Ga–P bond scission in GaCl₂(H₂O)-PH₂, a molecular model of GaP, via acidic hydrolysis with H₃O⁺ in water, 3 more waters included explicitly, 1 mol dm⁻³ etchant, proceeds by hydrolysis by ωB97M-V/SMD//B3LYP-D4 (remark: this method missed its lab check; the metal has fewer neighbors than in many solids, so may react far more easily than its film; the metal may hold too few waters; ωB97M-V's barriers on metals are below measured ones) → gas-phase electronic energy component of the Gibbs free energy of activation at 25 °C -20.6 kJ/mol, solvation part of ΔG_act (continuum model, T = 25 °C) 23.4 kJ/mol, ΔZPE term of the free-energy barrier ΔG‡ at 25 °C 0.5 kJ/mol, thermal correction to ΔH‡ at 25 °C (ZPE not included) -4.3 kJ/mol, −TΔS‡ at 25 °C 63.8 kJ/mol
a-Al₂O₃ slab with 7.2 surface OH per nm², reaction O-H* + HfI4 → O-HfI3* + HI, 1.11 nm² periodic slab model by HSE06-D3(BJ)//r2SCAN+rVV10 (remark: not checked against measurements; one patch of a glass that a learned potential made; other bonds change too; the slab has a lower form) → adsorbed-product state energy with respect to the isolated reactants -1.86 eV, ΔE_rxn (separated reactants → separated products) -1.23 eV, E_des of the gaseous product 0.63 eV
second intermediate in the aqueous cleavage of the Si-As bond of Si(OH)3-AsH2 (a cluster model of arsenic-doped silicon) by water, 3 further explicit waters, in pure water, associative path; at this point: with the bond broken and a new group on the center by ωB97M-V/SMD//B3LYP-D4 → IAO partial charge of the central Si 1.96 e, net atomic charge of the leaving As from IAO population analysis -0.64 e
amorphous In-Ga-Zn oxide (In:Ga:Zn = 2:2:1), O atom (neighbours Ga at 1.87 Å (which has 4 O), Ga at 1.87 Å (5 O), Ga at 1.90 Å (5 O)), defect-free, quenched sample 2, 1 eV broadening, energy scale calibrated to ZnO's measured peak by r2SCAN with a full core hole (remark: such values missed their lab check; a learned potential made the glass) → E_onset (O K-edge, σ = 0.25 Mb) 533.35 eV, centre of gravity of the oxygen K-edge X-ray absorption spectrum over 528–548 eV 538.62 eV, photon energy of the 1st of 2 absorption maxima at the oxygen K edge 535.6 eV, O K-edge absorption peak energy (2nd of 2 peaks) 537.8 eV